SCAN run on CuSi2 [P4/mmm] (remark: doubtful: it includes the strain energy of another functional's geometry) finished: ΔEf = 0.33 eV/atom
rMS-RPBEl run on monoclinic Ge4 Mg3 O12 Zn1 [C2, No. 5] (remark: doubtful: it includes the strain energy of another functional's geometry) finished: ΔEf = -1.87 eV/atom
OFR2 run on tetragonal Ir1 Rh2 V1 [P4/mmm, No. 123] finished: ΔEf = -0.44 eV/atom
DFT (PBEsol) run on monoclinic Br4 Cl2 Cs1 Sb1 Zn1 [C2, No. 5] finished: ΔEf = -1.15 eV/atom
GAM run on orthorhombic Cu2 Sn1 Y2 [Cmmm, No. 65] (remark: doubtful: it includes the strain energy of another functional's geometry) finished: ΔEf = -0.25 eV/atom
DFT-LDA run on trigonal Ag1 Ir2 Ru1 [P3m1, No. 156] (remark: doubtful: it includes the strain energy of another functional's geometry) finished: ΔEf = 0.24 eV/atom
DFT (PBEsol) run on CoNi3 [I4/mmm] finished: ΔEf = 0.00 eV/atom
HSE06 hybrid DFT run on tetragonal F4 Ga1 Tl1 [P4/mmm, No. 123] finished: ΔEf = -2.50 eV/atom
r2SCAN+D3(BJ)-ATM run on monoclinic Ga4 Mg1 O7 [C2/c, No. 15] (remark: doubtful: it includes the strain energy of another functional's geometry) finished: ΔEf = -2.24 eV/atom
HSE06 hybrid DFT run on SrCaNI [R-3m] finished: ΔEf = -1.20 eV/atom
PET-MAD-S 1.6 (machine-learned potential) run on cubic Au1 Pd1 Sc1 Sn1 [F-43m, No. 216] finished: ΔEf = -0.73 eV/atom
HSE06 hybrid DFT run on Pd3PtIn4 [Pm] finished: ΔEf = -0.68 eV/atom